At the transition-state theory on r2SCAN+rVV10 level, RuO4 adsorbed on hydroxylated monoclinic HfO<sub>2</sub>(-111) surface with 2.3 terminal and 2.3 bridging OH groups per nm² (in-plane cell area 1.31 nm²) (remark: not checked against measurements) shows an Arrhenius activation energy of molecular desorption at 250 °C of 1.41 eV, a log10 of the pre-exponential factor for molecular desorption in s⁻¹ at 250 °C of 17.8, a log10 of the first-order rate constant for molecular desorption in s⁻¹ at 150 °C of 0.9, a log10 of the first-order rate constant for molecular desorption in s⁻¹ at 250 °C of 4.2, a log10 of the first-order rate constant for molecular desorption in s⁻¹ at 350 °C of 6.3 and a log10 of the first-order rate constant for molecular desorption in s⁻¹ at 450 °C of 7.9.